Compound & Symmetry & Theory & Result \\
\hline
NbPd$_{3}$Pt$_{4}$ intermetallic & I4/mmm, no. 139 & r²SCAN & product of resistivity and electron mean free path along the least favourable axis 20.8 ×10⁻¹⁶ Ω m² \\
Sc$_{4}$ZrGa$_{5}$ intermetallic & P4/mmm, no. 123 & r²SCAN & E$_{f}$ -0.62 eV per atom \\